hybrid DFT (HSE06) predicts that Fe2CuS3 (010) [Pnma, no. 62] (4.8 Å film) (remark: doubtful: it includes the strain energy of another functional's geometry) has a surface energy of 0.68 J/m².

hybrid DFT (HSE06) gives Sr2Ba2SeTe3 [Cmmm, no. 65] a hole mass (harmonic mean over directions) of 0.407 m_e and an energy of mixing from Ba4SeTe3 and Sr4SeTe3 in the Cmmm structure of 14.65 meV/atom.

HSE06+D3(BJ) predicts that a free-standing 2D crystal of RhPoAt [C2/m, no. 12] (3 layers) has a computed band gap of 0.63 eV.

hybrid DFT (HSE06) predicts that BaI2O6 [C2/c] has a computed widest gap near the Fermi level of 5.099 eV and a computed gap between filled and empty levels of 5.099 eV.